Computed values

Co2PtCu2 (R-3m) by PBEsol => magnetization M 0.72 μB/atom
molybdenum diphosphide (#205) by r²SCAN => magnetization M 0.77 μB/atom
Cr4ZrSe8 (#164), in the ferromagnetic phase by r²SCAN => magnetization M 0.89 μB/atom
Mn4GaSn3 (#146) by PBEsol => magnetization M 1.15 μB/atom
CsNdO2 (#166) by OFR2 => magnetization M 0.75 μB/atom
PrRhSi (#129) by HSE06 => magnetization M 0.77 μB/atom
Ir2VAl (#225), cell parameters taken from Mn2VAl by vdW-DF-cx => magnetization M 0.36 μB/atom
Fe6InSi (#166), in the ferromagnetic phase by PBEsol => magnetization M 1.41 μB/atom
Sc3Fe2RuSi3 (#38), -3.6% (001) biaxial strain by OFR2 => magnetization M 0.04 μB/atom
Ba2MnTeO6 (#123), P4/mmm atomic arrangement with 67% mixed pairs by HSE06 => magnetization M 0.48 μB/atom
EuZnSbF (#129) by PBEsol => magnetization M 1.73 μB/atom
LaFe2Zn2C (#123) by PBEsol => magnetization M 0.04 μB/atom
WFe2AuN (#123) by PBEsol+SOC (remark: not the ground state) => magnetization M 0.94 μB/atom
D03-ordered triiron aluminide, +1% (111) biaxial strain by PBEsol => magnetization M 1.47 μB/atom; vs experimental value: unstrained Fe3Al (Fm-3m): saturation moment per atom 1.3 μB
CrIr2Ge (#225) by WC => magnetization M 0.99 μB/atom
LaMnSbO6 (#149), 6 GPa by r²SCAN => magnetization M 0.33 μB/atom